{"formula": "bismuth selenide (Bi5Se8)", "sg": "F-43m", "xc": "r²SCAN+rVV10", "ρ [g cm⁻³]": 6.48, "energy above the lowest-energy combination of other phases [meV/atom]": 113, "cohesive energy (E_coh) [eV atom⁻¹]": 2.93, "density of states at the Fermi level [per eV per atom]": 0.38}
{"formula": "LaZr2Pt intermetallic", "sg": "P42/n", "xc": "r²SCAN", "theoretical energy gap [eV]": 0.0}